DD-PBE0 on HSE06 geometries run on wurtzite GaN (P63mc), vacancy of N, charge +2, spin 1/2, about C3v symmetry, nucleus: Ga with 4 N at 1.94 to 1.95 Å, 3.25 Å from the atom with the most spin (remark: this charge is never the stable one; rough, as it's sensitive to the k-mesh; the isotropic part lacks core polarization) finished: isotropic hf interaction constant a of ⁶⁹Ga = 24.6 MHz, b(⁶⁹Ga) (axial hf term, A∥ = a + 2b) = 0.87 MHz
r²SCAN on HSE06 geometries run on InGaZnO4 (P2/m), interstitial O, Ga and Zn ordered in rows, charge -1, spin 1/2, about Cs symmetry, nucleus: Ga with 5 O at 1.82 to 2.09 Å, 3.35 Å from the atom with the most spin (remark: this charge is never the stable one; the state is in doubt; the isotropic part lacks core polarization; in a test radical the isotropic part was over 25% off the all-electron value) finished: isotropic hf interaction constant a of ⁶⁹Ga = -62.7 MHz, b(⁶⁹Ga) (axial hf term, A∥ = a + 2b) = 2.54 MHz
PBEsol on HSE06 geometries run on zinc-blende gallium phosphide (F-43m, no. 216), gallium–phosphorus divacancy (V_Ga–V_P), charge +1, spin 1/2, about Cs symmetry, nucleus: Ga with 4 P at 2.31 to 2.41 Å, 4.48 Å from the atom with the most spin, mean of 2 alike (remark: the isotropic part lacks core polarization) finished: isotropic hf interaction constant a of ⁶⁹Ga = -13.4 MHz, b(⁶⁹Ga) (axial hf term, A∥ = a + 2b) = -0.38 MHz
PBEsol on HSE06 geometries run on β-gallium oxide, gallium monovacancy (V_Ga), charge +2, spin 3/2, on the Ga site with 4 O at a mean 1.84 Å, about C1 symmetry, nucleus: Ga with 6 O at 1.90 to 2.11 Å, 1.98 Å from the atom with the most spin (remark: a lower, rearranged state exists; the state is in doubt; the ground state is unsure; the isotropic part lacks core polarization) finished: isotropic hf interaction constant a of ⁶⁹Ga = -31.0 MHz, b(⁶⁹Ga) (axial hf term, A∥ = a + 2b) = -0.32 MHz
DFT-HSE06 run on zinc-blende gallium arsenide, gallium-on-arsenic antisite (Ga_As), charge +1, spin 3/2, about Td symmetry, nucleus: Ga with 4 As at 2.45 to 2.47 Å, 6.21 Å from the atom with the most spin, mean of 12 alike (remark: the ground state is unsure; the isotropic part lacks core polarization) finished: isotropic hf interaction constant a of ⁶⁹Ga = 8.84 MHz, b(⁶⁹Ga) (axial hf term, A∥ = a + 2b) = 2.17 MHz